DFT results

* ZrTi3N4Cl4 (Cmm2, orthorhombic): PBE+D3(BJ) volume 17 Å³/atom